First-principles data

* Mg3Sn2ZnO6 (space group Pm): HSE06+D3(BJ) theoretical largest eigenvalue gap in the neighborhood of the Fermi level 2.846 eV, theoretical electronic gap between occupied and empty levels 2.846 eV
* Ba4TiRu3O12 (space group R-3m), K substituting for Ba (site 2 of 2), 1 in 8: HSE net spin magnetisation per cell 9 μB, highest spin magnetic moment among all atomic sites 1.574 μB
* (001) Y2Hf2N3 surface (space group C2/m), thickness t = 10.9 Å: DFT-LDA (remark: doubtful: it includes the strain energy of another functional's geometry) surface energy σ 2.14 J/m²
* (110) MgZrZn2 surface (space group P4/mmm), thickness t = 4.4 Å: r²SCAN+SOC D(E) averaged from about 0.2 eV below to about 0.2 eV above EF 0.955 states/eV per atom
* Mg3AuAg2 (space group P-3m1), neutral silver vacancy defect (site 1 of 3), supercell of 36 atoms: r²SCAN mean outward displacement of first-shell atoms from the defect site -0.084 Å, maximum atomic displacement in the host lattice 0.086 Å
* PtNi2Te3Se2S (space group P1): vdW-DF-cx (remark: doubtful: it includes the strain energy of another functional's geometry) enthalpy of mixing ΔH_mix from the R3 end members PtNi2Te3Se3 and PtNi2Te3S3 2.381 meV/atom
* Cd2HgZn2Se5 (space group R3m), (11-20) surface, 6.3 Å film: r²SCAN electron affinity χ 4.10 eV
* TiZn3 (space group P63/mmc), (0001) surface, 8.5 Å film: r²SCAN E_vac − EF 4.03 eV
* Mg3V2O8 (space group Cmce): DD-RSH-CAM theoretical largest eigenvalue gap in the neighborhood of the Fermi level 6.970 eV, theoretical electronic gap between occupied and empty levels 6.970 eV [measured: optical gap 3.85 eV (fundamental absorption boundary, optical absorption)]
* Ta3In2Se6 (space group C2): GGA-PBEsol lattice constant a 10.31 Å, unit-cell edge length b 5.955 Å, cell parameter along the c axis 8.895 Å
* LiZnBO3 (space group P-1), Ge substituting for B (site 2 of 2), 1 in 8: r²SCAN+D3(BJ)-ATM net spin magnetisation per cell 1 μB, highest spin magnetic moment among all atomic sites 0.132 μB
* Mo6Ag (space group Fmmm), (100) surface, 7.8 Å film: AM05 (remark: doubtful: it includes the strain energy of another functional's geometry) surface energy σ 3.09 J/m²